Crystal; Case; Functional; Isotropic hyperfine parameter a for ¹¹B [MHz]; Dipolar hyperfine coupling T of ¹¹B (A∥ = a_iso + 2T) [MHz]; e²qQ/h for ¹¹B [MHz]; ∫(ρ↑ − ρ↓) dV over the atom's Voronoi cell [electrons]
zincblende BN; C_B–C_B pair, charge +1, spin 1/2, about Cs symmetry, nucleus: B with 4 N at 1.55 to 1.57 Å, 2.35 Å from the atom with the most spin, mean of 2 alike; PBEsol on HSE06 geometries; 17.3; 1.31; 0.41; 0.021